Y2AsTe in R-3m, no. 166 | PET-MAD-S 1.6 (machine-learned potential) (remark: without LO-TO splitting) | highest zone-center phonon frequency 209 cm-1
TiCuPtAl in F-43m | EAM (force field) (remark: without LO-TO splitting) | highest zone-center phonon frequency 235 cm-1
Y3Ru2Ni in P4/mmm, no. 123, -1% (110) biaxial strain | DFT (PBEsol) (remark: without LO-TO splitting) | highest zone-center phonon frequency 229 cm-1
YTiB4 in P6/mmm, no. 191 | PET-OMat-S (machine-learned potential) (remark: without LO-TO splitting) | highest zone-center phonon frequency 782 cm-1
Ti2FeH2 in I4/mmm, no. 139 | PET-OMat-S (machine-learned potential) (remark: without LO-TO splitting) | highest zone-center phonon frequency 1292 cm-1
MnRe3Ga4Si4 in I4mm, no. 107 | PET-MAD-S 1.6 (machine-learned potential) (remark: without LO-TO splitting) | highest zone-center phonon frequency 438 cm-1
CoW in Pm-3m, no. 221, keeping the CoFe lattice | DFT (r2SCAN) (remark: without LO-TO splitting) | highest zone-center phonon frequency 278 cm-1
CuIr3 in Cmmm, no. 65, [100] axis strained uniaxially by -1.2% | DFT (r2SCAN) (remark: without LO-TO splitting) | highest zone-center phonon frequency 225 cm-1